Calculated properties

Task: estimate the HSE06 result for a cobalt-for-boron substitution in BN in F4̄3m, #216 (charge 0, spin 1, about Cs symmetry, nucleus: B with 4 N at 1.55 to 1.58 Å, 2.59 Å from the atom with the most spin, mean of 2 alike).
Answer: quadrupole coupling eQVzz/h of ¹¹B -0.20 MHz, net spin on the atom (in its Voronoi cell) 0.004 electrons, net s spin on the atom (in its PAW sphere) 0.001 electrons and net p spin on the atom (in its PAW sphere) 0.001 electrons

Q: What does PBEsol ΔSCF on r2SCAN+rVV10 geometries give for a Ru atom (bonded to 4 O) of intact adsorbed RuO4 on dimer-reconstructed Si₀.₅Ge₀.₅(100) bearing OH on Si and H on Ge in all dimers, in an alternating left-right pattern along the row (coverage 0.82 × 10¹⁴ cm⁻²) (remark: not checked against measurements; one random arrangement of the alloy; at best metastable, as a reacted form is lower; a bond of the surface opens; less sure, as electrons probably drifted into a level that the hole pulls down; less sure for a transition metal in a compound)?
A: The core-level Ru 3d5/2 binding-energy shift (relative to Ru bonded to 4 O in gaseous RuO4) is -6.79 eV.